First-principles data

Within optB88-vdW//rev-vdW-DF2, an adlayer of CH on Al/Cu-terminated η2-CuAl(001) (axes b < c < a) (1.23 nm² cell) (remark: not checked against measurements) is found to have an average formation energy per adsorbate at a coverage of 0.8 nm⁻², relative to gas-phase CH4 and H2 of 1.30 eV and an average formation energy per adsorbate at a coverage of 4.1 nm⁻², relative to gas-phase CH4 and H2 of 1.36 eV.
an Al-terminated Ni2Al3(10-11) slab with adsorbed Me-amd (1.93 nm² cell, Me-amd: N,N'-dimethylacetamidinate) was studied in RPBE//rev-vdW-DF2 (remark: not checked against measurements), where its integral formation energy per adsorbate at 3.6 nm⁻² coverage, vs. CH4(g), NH3(g) and H2(g) equals 4.74 eV.
O/D0_23-ZrAl3(110) (Al-terminated), with O as atoms (1.47 nm² cell) was studied in optB88-vdW//rev-vdW-DF2 (remark: not checked against measurements; lies above a mixture of thinner and denser layers in rev-vdW-DF2), where its average formation energy per adsorbate at a coverage of 4.1 nm⁻², relative to gas-phase O2 equals -4.46 eV and its average formation energy per adsorbate at a coverage of 6.1 nm⁻², relative to gas-phase O2 equals -4.45 eV.
Within rev-vdW-DF2, an adlayer of Me-amd on Co/Si-terminated CoSi2(110) (1.62 nm² cell, Me-amd: N,N'-dimethylacetamidinate) (remark: not checked against measurements) is found to have an integral formation energy per adsorbate at 0.6 nm⁻² coverage, vs. CH4(g), NH3(g) and H2(g) of 2.71 eV, an integral formation energy per adsorbate at 1.2 nm⁻² coverage, vs. CH4(g), NH3(g) and H2(g) of 2.77 eV, an integral formation energy per adsorbate at 1.9 nm⁻² coverage, vs. CH4(g), NH3(g) and H2(g) of 2.82 eV, an integral formation energy per adsorbate at 2.5 nm⁻² coverage, vs. CH4(g), NH3(g) and H2(g) of 2.86 eV, an integral formation energy per adsorbate at 3.1 nm⁻² coverage, vs. CH4(g), NH3(g) and H2(g) of 3.04 eV and an integral formation energy per adsorbate at 3.7 nm⁻² coverage, vs. CH4(g), NH3(g) and H2(g) of 3.38 eV.
ruthenium adatom layer on the RuAl(110) surface exposing both aluminum and ruthenium (1.01 nm² cell) was studied in r2SCAN+rVV10//rev-vdW-DF2 (remark: not checked against measurements; the slab's lower magnetic state isn't used), where its adlayer formation energy per adsorbate at 1.0/nm², with bulk Ru as the reference state equals 1.58 eV, its adlayer formation energy per adsorbate at 15.8/nm², with bulk Ru as the reference state equals 0.48 eV and its adlayer formation energy per adsorbate at 16.8/nm², with bulk Ru as the reference state equals 0.49 eV.
Within optB88-vdW//rev-vdW-DF2, an adlayer of NiCp on Al-terminated NiAl(100) (1.49 nm² cell) (remark: not checked against measurements) is found to have a mean formation energy per adsorbate at 0.7 per nm², against Ni(s), CH4(g) and H2(g) of 3.54 eV, a mean formation energy per adsorbate at 1.3 per nm², against Ni(s), CH4(g) and H2(g) of 3.58 eV, a mean formation energy per adsorbate at 2.0 per nm², against Ni(s), CH4(g) and H2(g) of 3.61 eV, a mean formation energy per adsorbate at 2.7 per nm², against Ni(s), CH4(g) and H2(g) of 3.64 eV, a mean formation energy per adsorbate at 3.3 per nm², against Ni(s), CH4(g) and H2(g) of 3.93 eV and a mean formation energy per adsorbate at 4.0 per nm², against Ni(s), CH4(g) and H2(g) of 4.32 eV.
Within r2SCAN+rVV10//rev-vdW-DF2, chemisorbed atomic P adlayer on mixed Al/Cu-terminated θ-CuAl2(101) (1.41 nm² cell) (remark: not checked against measurements; the surface itself rearranges) is found to have an average formation energy per adsorbate at a coverage of 6.4 nm⁻², relative to gas-phase PH3 and H2 of -0.87 eV and an average formation energy per adsorbate at a coverage of 8.5 nm⁻², relative to gas-phase PH3 and H2 of -0.72 eV.
an adlayer of SiF on Ir(100) (1.19 nm² cell) was studied in rev-vdW-DF2 (remark: lies above a mixture of thinner and denser layers in rev-vdW-DF2), where its integral formation energy per adsorbate at 2.5 nm⁻² coverage, vs. HF(g), SiH4(g) and H2(g) equals -4.20 eV.
Within rev-vdW-DF2, SiH-covered Si/Ti-terminated Ti5Si3(0001) (1.44 nm² cell) (remark: not checked against measurements; the program warned about an electronic state) is found to have an average formation energy per adsorbate at a coverage of 0.7 nm⁻², relative to gas-phase SiH4 and H2 of -0.92 eV, an average formation energy per adsorbate at a coverage of 4.2 nm⁻², relative to gas-phase SiH4 and H2 of -0.80 eV and an average formation energy per adsorbate at a coverage of 13.9 nm⁻², relative to gas-phase SiH4 and H2 of -0.42 eV.
Within r2SCAN+rVV10//rev-vdW-DF2, an adlayer of atomic N on Rh(100) (1.16 nm² cell) is found to have an average formation energy per adsorbate at a coverage of 0.9 nm⁻², relative to gas-phase N2 of -0.71 eV, an average formation energy per adsorbate at a coverage of 3.4 nm⁻², relative to gas-phase N2 of -0.71 eV, an average formation energy per adsorbate at a coverage of 5.2 nm⁻², relative to gas-phase N2 of -0.67 eV, an average formation energy per adsorbate at a coverage of 6.9 nm⁻², relative to gas-phase N2 of -0.66 eV and an average formation energy per adsorbate at a coverage of 7.7 nm⁻², relative to gas-phase N2 of -0.50 eV.
an adlayer of TiCp on Si/Ti-terminated C54-TiSi2(131) (axes a < b < c) (1.84 nm² cell) was studied in optB88-vdW//rev-vdW-DF2 (remark: not checked against measurements), where its mean formation energy per adsorbate at 3.8 per nm², against Ti(s), CH4(g) and H2(g) equals 3.68 eV, its mean formation energy per adsorbate at 4.3 per nm², against Ti(s), CH4(g) and H2(g) equals 3.99 eV and its mean formation energy per adsorbate at 5.4 per nm², against Ti(s), CH4(g) and H2(g) equals 4.47 eV.